DFT results

r²SCAN gives Pd2YO4 (I41/a) (r2SCAN structure) a ρλ along the a axis at constant λ of 18.1 ×10⁻¹⁶ Ω m², a ρλ along the c axis at constant λ of 932 ×10⁻¹⁶ Ω m² and a ρλ product (constant mean free path, from the direction-averaged conductivity) of 26.9 ×10⁻¹⁶ Ω m².

GGA-PBEsol gives L21 GaNi2Sc (r2SCAN structure) a ρλ at constant λ of 8.69 ×10⁻¹⁶ Ω m².

GGA-PBEsol gives ScRh3C (Pm-3m) (r2SCAN structure) (remark: its Fermi surface is small, so slight doping could change this greatly) a ρλ at constant λ of 158 ×10⁻¹⁶ Ω m².

HSE gives Nb (r2SCAN structure) a ρλ at constant λ of 4.04 ×10⁻¹⁶ Ω m².

HSE gives SnNi3 (P63/mmc) (remark: not checked against measurements; this method has a lower state, which isn't used) a ρλ along the a axis at constant λ of 18.0 ×10⁻¹⁶ Ω m², a ρλ along the c axis at constant λ of 7.42 ×10⁻¹⁶ Ω m² and an orientation-averaged ρ₀λ figure of merit in the constant-mean-free-path approximation of 12.2 ×10⁻¹⁶ Ω m².

LAK predicts that SnPt2Y (P63/mmc) (r2SCAN structure) has a ρλ along the a axis at constant λ of 12.2 ×10⁻¹⁶ Ω m², a ρλ along the c axis at constant λ of 27.9 ×10⁻¹⁶ Ω m² and a ρλ product (constant mean free path, from the direction-averaged conductivity) of 15.0 ×10⁻¹⁶ Ω m².

HSE gives MoTaN (P4/nmm) (remark: not checked against measurements; the lattice has imaginary phonons at 295 K in one or more functionals) a ρλ along the a axis at constant λ of 9.52 ×10⁻¹⁶ Ω m², a ρλ along the c axis at constant λ of 93.4 ×10⁻¹⁶ Ω m² and an orientation-averaged ρ₀λ figure of merit in the constant-mean-free-path approximation of 13.6 ×10⁻¹⁶ Ω m².

HSE predicts that Heusler AlTaNi2 (r2SCAN structure) (remark: the lattice has imaginary phonons at 295 K in one or more functionals) has a ρλ at constant λ of 13.2 ×10⁻¹⁶ Ω m².

r²SCAN + SOC gives ZnZr5Sb3 (P63/mcm) (r2SCAN structure) a ρλ along the a axis at constant λ of 31.8 ×10⁻¹⁶ Ω m², a ρλ along the c axis at constant λ of 26.0 ×10⁻¹⁶ Ω m² and a ρλ product (constant mean free path, from the direction-averaged conductivity) of 29.6 ×10⁻¹⁶ Ω m².

LAK predicts that CrB-type VB (Cmcm) (remark: not checked against measurements) has a ρλ along the a axis at constant λ of 18.3 ×10⁻¹⁶ Ω m², a product of bulk resistivity and electron mean free path for current along b, with constant mean free path of 12.2 ×10⁻¹⁶ Ω m², a ρλ along the c axis at constant λ of 11.9 ×10⁻¹⁶ Ω m² and an orientation-averaged ρ₀λ figure of merit in the constant-mean-free-path approximation of 13.6 ×10⁻¹⁶ Ω m².

GGA-PBEsol predicts that simple cubic Sb (r2SCAN structure) (remark: without dispersion, so weakly bound layers or chains may lie too far apart; the lattice has imaginary phonons at 295 K in one or more functionals) has a ρλ at constant λ of 6.89 ×10⁻¹⁶ Ω m².

r²SCAN predicts that Ru2CsAs2 (I4/mmm) (r2SCAN structure) has a ρλ along the a axis at constant λ of 16.1 ×10⁻¹⁶ Ω m², a ρλ along the c axis at constant λ of 70.5 ×10⁻¹⁶ Ω m² and a ρλ product (constant mean free path, from the direction-averaged conductivity) of 21.7 ×10⁻¹⁶ Ω m².